FePd4Au in Pmmm, spins up-down-up-down by r2SCAN → magnetic moment per atom 0.00 μB per atom
PbSnO3 in R-3 by PBEsol → elastic stiffness coefficient c44 17.86 GPa, VRH Poisson's ratio 0.253, longitudinal wave velocity of the polycrystalline aggregate 3.075 km s⁻¹, polycrystalline transverse sound velocity 1.770 km s⁻¹, Θ_D (elastic) 229.9 K
211 MAX phase Nb2AlC by PBEsol → formation enthalpy -0.59 eV per atom
CuSO4 (copper sulphate) in I-4 by r2SCAN (remark: doubtful: the cells may be in different spin or electronic states, so their differences needn't come from the stated change) → computed band-gap energy 1.28 eV
Ni7PdIn4 in P-6m2 by r2SCAN → density ρ 9.532 g cm⁻³, average nearest-neighbor distance 2.519 angstrom, lattice parameter along the a axis 4.325 angstrom, c 10.50 angstrom, ⟨d_NN⟩ (Pd site, 11-fold coordination) 2.731 angstrom
Cs4ZnCdSb2H2 in Pm, under uniaxial strain of +1% in the [001] direction by PBEsol → total energy per atom referenced to zero strain 0.102 meV atom⁻¹, axial stress under uniaxial loading (tensile positive) 0.117 GPa
CsMg2Cd2As3 in Pmmm by PET-MAD-S 1.6+D3(BJ) (machine-learned potential) (remark: without LO-TO splitting) → highest-frequency Γ mode without LO–TO splitting 273 1/cm
AsF3 (trifluoroarsine) in Fm-3m by HSE06 → computed smallest direct gap 4.171 eV
Li2HgSiS2Se2 in C2 by PBE0 → computed band-gap energy 3.83 eV
Sc2Pt9Ga in P4/mmm by HSE06 → density of states N(E) averaged over approximately E_F ± 0.4 eV 0.499 states/eV per atom, G_VRH 87.35 GPa, Hill Young's modulus E_H 232.2 GPa, elastic stiffness coefficient c11 314.8 GPa, elastic stiffness coefficient c12 181.0 GPa, elastic stiffness coefficient c13 182.8 GPa
Br (elemental bromine) in Cmce by evGW0@r2SCAN → computed band-gap energy 3.71 eV
Mg2LuSbO6 in C2/m by r2SCAN → electron band mass 0.34 m_0
NaNbWO6 in P-421m, -0.5% biaxial strain in the (001) plane by r2SCAN (remark: doubtful) → electron band mass 0.91 m_0
WTa6 in I4/mmm by r2SCAN → density of states N(E) averaged over approximately E_F ± 0.2 eV 1.127 states/eV per atom
O (oxygen) in C2/m, at a pressure of 1.5 GPa by PBEsol+D3(BJ) (remark: doubtful) → hole effective mass m_h* harmonically averaged over directions 1.570 m_0
LiPd2Sb in Fm-3m, at the lattice parameters of YPd2Sb by r2SCAN → average nearest-neighbor distance 2.932 angstrom, ⟨d_NN⟩ (Li site, 8-fold coordination) 2.932 angstrom